DFT results

With AM05, we obtain for Rb2CdF2Cl2 in I4/mmm a calculated band gap of 3.80 eV. Calculations on V2PdSi2 in Immm with HSE03 yield a calculated band gap of 0.00 eV. Calculations on SnCuRh$_{2}$ in Fm-3m (on the lattice of Rh2CuGe) with HSEsol yield a calculated band gap of 0.00 eV. With PBE0-1/3, we obtain for InScY$_{2}$N$_{4}$ in Pmm2 (-3.6% uniaxial strain along [001], other dimensions held) a calculated band gap of 3.12 eV.